Q: What does CCSD(T) at the basis limit give for CO2 release from (H3C)3Si-OCOF?
A: The reaction energy is -0.932 eV.

Q: What does ωB97M-V (PySCF) give for the reaction of HF with the H2Si unit of an H-terminated Si3O3 ring?
A: The reaction energy is -0.566 eV.